DFT results

Ag2 Cd1 S3 Se1 Si1 (Pc, No. 7) by MPB, on r2SCAN+rVV10 with the gap of HSE06 => least pitch of two waveguides at 1550 nm 1681 nm
(011) ordered Ta0.5Nb0.5O2 surface (P21, No. 4) by r2SCAN (remark: may be polar) => surface energy 1.26 J/m²
chalcopyrite CdGeP2 (I-42d) by ensemble Monte Carlo (on r2SCAN's valleys corrected by HSE06) => fall of the electrons' velocity between the field of its maximum and twice that field 32 %, maximum drift velocity of electrons 1.66 10⁷ cm/s, mean velocity of electrons over their first 50 nm at 100 kV/cm 2.09 10⁷ cm/s, drift velocity of electrons at 100 kV/cm 0.59 10⁷ cm/s
B1 Se1 Ta1 (R-3m, No. 166) by r2SCAN => magnetic moment 0.00 μB per atom
SbO(AsO4) (P212121) by HSE06 => formation energy -1.28 eV per atom
Ag2MgSiSe4 (Pc) by r2SCAN+rVV10 => volume 24.8 Å³ per atom
HP3-silicon disulfide by Boltzmann equation in r2SCAN => share of the lattice thermal conductivity that is tunnelling between modes at 300 K by the Boltzmann equation in r2SCAN 0.86 %, ratio of the best direction's lattice thermal conductivity to the worst's at 300 K by the Boltzmann equation in r2SCAN 1.22, lattice thermal conductivity in its worst direction at 300 K by the Boltzmann equation in r2SCAN 13.50 W/(m K), mean width of the phonons, as a share of their frequency, at 300 K by the Boltzmann equation in r2SCAN 0.54 %, mean lattice thermal conductivity at 300 K by the Boltzmann equation in r2SCAN 14.51 W/(m K)
rucklidgeite (PbBi2Te4) (R-3m) by HSE06 => calculated least direct gap 0.80 eV